Computed values

At the r²SCAN + Boltzmann transport with a constant mean free path level, LiIrAl2 in Fm-3m (r2SCAN structure) (remark: this method missed its lab check) shows a Hall carrier concentration n$_H$ at 295 K (from the magnitude of the mean R$_H$) of 14.0 ×10²² cm⁻³ and a Hall mobility per nm of mean free path at 295 K of 0.529 cm²/Vs.
At the r²SCAN + Boltzmann transport with a constant mean free path level, AuIn$_2$ in Fm-3m, no. 225 (r2SCAN structure) (remark: this method missed its lab check; the bands' parts of the mean Hall coefficient nearly cancel, so unequal scattering could change even its sign) shows a Hall carrier concentration n$_H$ at 295 K (from the magnitude of the mean R$_H$) of 10.4 ×10²² cm⁻³ and a Hall mobility per nm of mean free path at 295 K of 0.541 cm²/Vs.